Calculated properties

- zinc-blende CdTe in F-43m, -1.2% biaxial strain in the (001) plane: PBEsol ρ 5.873 g/cm^3, ⟨d_NN⟩ 2.804 angstrom, distance from tellurium to the closest atom in its first coordination shell 2.804 angstrom, d_max from Te to its first coordination shell 2.804 angstrom, ε_zz (z normal to the (001) plane) 1.609 %; vs measured: unstrained CdTe (sphalerite, F-43m): density = 5.8569 g/cm³ (298 K, X-ray density)